Calculated properties

* chalcopyrite LiInTe2, +1.6% biaxial strain in the (110) plane: PBEsol energy relative to the unstrained structure 2.294 meV atom⁻¹, mean in-plane stress σ∥ (positive = tensile) 0.711 GPa
* α-AgAlO2, -1.5% biaxial strain in the (10-10) plane: PET-MAD-S 1.6 (machine-learned potential) energy relative to the unstrained structure 6.550 meV atom⁻¹, mean in-plane stress σ∥ (positive = tensile) -6.598 GPa
* InO [I4/mmm], -1% biaxial strain in the (001) plane: PBEsol energy relative to the unstrained structure 2.156 meV atom⁻¹, mean in-plane stress σ∥ (positive = tensile) -1.820 GPa
* tetragonal YC2 [I4/mmm, no. 139], +2% uniaxial strain along [110], other dimensions held: CHGNet 0.3.0 (machine-learned potential) energy relative to the unstrained structure 2.633 meV atom⁻¹, σ (uniaxial, tension positive) 2.619 GPa
* tetragonal BaPb3O4 [I4mm, no. 107], +1.5% uniaxial strain along [100]: r²SCAN energy relative to the unstrained structure 1.257 meV atom⁻¹, σ (uniaxial, tension positive) 1.271 GPa
* rhombohedral Al4C3, +3.6% shear strain between [0001] and [11-20]: rVV10 energy relative to the unstrained structure 4.981 meV atom⁻¹, stress in shear 3.768 GPa
* SeO2 [Pmc21], +3% uniaxial strain along [010], other dimensions held: r²SCAN+D3(BJ) energy relative to the unstrained structure 1.745 meV atom⁻¹, σ (uniaxial, tension positive) 1.243 GPa
* anatase TiO2 [I41/amd], -1.6% biaxial strain in the (001) plane: PET-OMat-S (machine-learned potential) energy relative to the unstrained structure 5.134 meV atom⁻¹, mean in-plane stress σ∥ (positive = tensile) -4.234 GPa
* trigonal SnPt2S4Se2 [P3m1, no. 156], +1.5% uniaxial strain along [1-100]: rVV10 energy relative to the unstrained structure 1.802 meV atom⁻¹, σ (uniaxial, tension positive) 1.820 GPa
* Rb2GeF4Br2 [I4/mmm], +0.75% biaxial strain in the (100) plane: PET-MAD-S 1.6+D3(BJ) (machine-learned potential) energy relative to the unstrained structure 0.321 meV atom⁻¹, mean in-plane stress σ∥ (positive = tensile) 0.284 GPa
* cubic BeTe [F-43m, no. 216], +2.25% shear strain between [110] and [001]: SCAN energy relative to the unstrained structure 1.856 meV atom⁻¹, stress in shear 1.187 GPa
* trigonal Sn4Ge7Si [P3m1, no. 156], -2% biaxial strain in the (0001) plane: r²SCAN (remark: doubtful) energy relative to the unstrained structure 8.732 meV atom⁻¹
* wurtzite ZnO [P63mc, no. 186], -2.4% biaxial strain in the (10-10) plane: LDA energy relative to the unstrained structure 7.740 meV atom⁻¹, mean in-plane stress σ∥ (positive = tensile) -4.388 GPa
* trigonal Hf2PtS6 [P-3m1, no. 164], +2% uniaxial strain along [11-20], other dimensions held: r²SCAN+D3(BJ) energy relative to the unstrained structure 4.292 meV atom⁻¹, σ (uniaxial, tension positive) 3.207 GPa
* trigonal MgCdSSe [P3m1, no. 156], +3% biaxial strain in the (0001) plane: AM05 energy relative to the unstrained structure 11.65 meV atom⁻¹, mean in-plane stress σ∥ (positive = tensile) 2.360 GPa
* monoclinic Rb2Li2ThO4 [C2/m, no. 12], +2.25% biaxial strain in the (010) plane: MACE-MPA-0 (machine-learned potential) energy relative to the unstrained structure 5.720 meV atom⁻¹, mean in-plane stress σ∥ (positive = tensile) 2.278 GPa
* triclinic Mg4Cd2TeSe5 [P1, no. 1], -1% uniaxial strain along [001]: PBEsol energy relative to the unstrained structure 0.355 meV atom⁻¹, σ (uniaxial, tension positive) -0.406 GPa
* antifluorite Mg2Si, -1% biaxial strain in the (001) plane: PET-MAD-S 1.6 (machine-learned potential) energy relative to the unstrained structure 1.941 meV atom⁻¹, mean in-plane stress σ∥ (positive = tensile) -1.496 GPa
* tetragonal CdSe [P42/mnm, no. 136], +2.4% shear strain between [110] and [001]: WC energy relative to the unstrained structure 0.488 meV atom⁻¹, stress in shear 0.215 GPa
* B20 PtAl, +1.6% biaxial strain in the (111) plane, other dimensions held: CHGNet 0.3.0 (machine-learned potential) energy relative to the unstrained structure 8.798 meV atom⁻¹, mean in-plane stress σ∥ (positive = tensile) 5.677 GPa
* monoclinic KTlCu4Nb2S8 [Pm, no. 6], +2% biaxial strain in the (100) plane, other dimensions held: r²SCAN energy relative to the unstrained structure 2.503 meV atom⁻¹, mean in-plane stress σ∥ (positive = tensile) 0.781 GPa
* orthorhombic Ti3Ru [Immm, no. 71], +2% biaxial strain in the (001) plane: PET-MAD-S 1.6 (machine-learned potential) energy relative to the unstrained structure 10.81 meV atom⁻¹, mean in-plane stress σ∥ (positive = tensile) 5.388 GPa
* tetragonal SiS2, +1.12% shear strain between [110] and [001]: PBEsol energy relative to the unstrained structure 0.274 meV atom⁻¹, stress in shear 0.360 GPa
* trigonal AgAlS2 [P3m1, no. 156], -3% biaxial strain in the (0001) plane: PBEsol energy relative to the unstrained structure 16.80 meV atom⁻¹, mean in-plane stress σ∥ (positive = tensile) -5.215 GPa